* Mg segregated to a substitutional site at the Σ5 (310)[001] STGB in fcc Cu, 40-site bicrystal, 3.6 Å wide at its narrowest, GBs every 12 Å, one Mg atom per 0.20 nm² of GB, strained along the GB normal at 0 K with lateral lattice constants fixed, ε = 0 at the pristine bicrystal length, positive = tensile: RPBE tensile stress at 18% strain 12.4 GPa, tensile stress at 18.75% strain 12.4 GPa, tensile stress at 19.5% strain 12.3 GPa